With r2SCAN with HSE06 band edges, we obtain for Mo incorporated on the Ta sublattice in B-tantalum pentoxide (under the most favorable growth conditions for the defect) a defect formation energy at mid-gap of -0.02 eV.